Calculated properties

Zr2PdZn6 (No. 164)
functional: r²SCAN
plasma frequency ωp: 3.37 eV
root-mean-square Fermi velocity: 3.66 ×10⁵ m/s
bulk resistivity × electron mean free path: 17.7 ×10⁻¹⁶ Ω m²
lowest Drude plasma frequency: 3.06 eV
largest principal value of ωp: 3.93 eV
resistivity scaling figure of merit ρλ for the best axis: 14.0 ×10⁻¹⁶ Ω m²